With SevenNet-0+D3(BJ) (machine-learned potential), we obtain for boron monosulfide (Fmm2, #42) (keeping the BSe lattice) (remark: doubtful: it relaxed to a cell whose proportions differ from the given one's by over 8%) a lowest optical phonon at the zone centre (negative if imaginary) of 143.5 cm⁻¹.

With r²SCAN, we obtain for mercury peroxide (Pa-3, #205) a lowest optical phonon at the zone centre (negative if imaginary) of 40.01 cm⁻¹.

Calculations on CsMg₄PAs₂ (P4/mmm, #123) (at 1.5 gigapascals) with vdW-DF3-opt1 yield a lowest optical phonon at the zone centre (negative if imaginary) of 57.12 cm⁻¹.

With PBEsol, we obtain for AuCu₃Li₄ (P4/mmm, #123) a lowest optical phonon at the zone centre (negative if imaginary) of 74.68 cm⁻¹.

Calculations on NaMgPO4 (I-4) (at 20 GPa) with PET-OMat-S (machine-learned potential) yield a lowest optical phonon at the zone centre (negative if imaginary) of 144.8 cm⁻¹.

With rVV10, we obtain for As₄Se₅ (P2₁/m, #11) (at 6 gigapascals) a lowest optical phonon at the zone centre (negative if imaginary) of 13.37 cm⁻¹.

Calculations on Sr₅BaO₆ (C2/m, #12) with PET-MAD-S 1.6 (machine-learned potential) yield a lowest optical phonon at the zone centre (negative if imaginary) of 88.04 cm⁻¹, a mean lattice thermal conductivity at 300 K of 4.313 W/(m K) and a mean lattice thermal conductivity at 300 K with a single isotope of each element of 4.321 W/(m K).

Calculations on GdTi₂Mn₃ (P4/mmm, #123) with PBEsol (remark: not the ground state) yield a lowest optical phonon at the zone centre (negative if imaginary) of 66.34 cm⁻¹.

Calculations on Be₂CdZnTe₂Se₂ (Pmm2, #25) with r²SCAN yield a lowest optical phonon at the zone centre (negative if imaginary) of 54.86 cm⁻¹, a mean electronic relative permittivity of 6.764 and a long-wavelength refractive index (mean over directions) of 2.601.

Calculations on SrCuTeF (P4/nmm, #129) (under uniaxial strain of -2.4% in the [100] direction) with PBEsol yield a lowest optical phonon at the zone centre (negative if imaginary) of 11.48 cm⁻¹, a mean electronic relative permittivity of 6.908 and a long-wavelength refractive index (mean over directions) of 2.628.

With rVV10, we obtain for cadmium metastannate (C2/m, #12) a lowest optical phonon at the zone centre (negative if imaginary) of 67.29 cm⁻¹.

With r²SCAN+D3(BJ), we obtain for CNH₆F (R3m, #160) a lowest optical phonon at the zone centre (negative if imaginary) of 117.7 cm⁻¹.

Calculations on La₂Rh₄CuNiB₂ (I4/mmm, #139) with PBEsol yield a lowest optical phonon at the zone centre (negative if imaginary) of 11.71 cm⁻¹.

With r²SCAN, we obtain for In3Al2P5 (R3m) a lowest optical phonon at the zone centre (negative if imaginary) of 43.67 cm⁻¹, a mean lattice thermal conductivity at 300 K of 29.10 W/(m K), a lattice thermal conductivity across the c axis at 300 K of 35.38 W/(m K) and a mean lattice thermal conductivity at 300 K with a single isotope of each element of 29.19 W/(m K).

Calculations on Ru₅Ni (P-6m2, #187) (+3.6% strain along [1-100], no Poisson relaxation) with r²SCAN yield a lowest optical phonon at the zone centre (negative if imaginary) of 77.88 cm⁻¹.

Calculations on WSeTe (C2/m) (-3% biaxial strain in the (100) plane, other dimensions held) with r²SCAN+D3(BJ) yield a lowest optical phonon at the zone centre (negative if imaginary) of 105.0 cm⁻¹.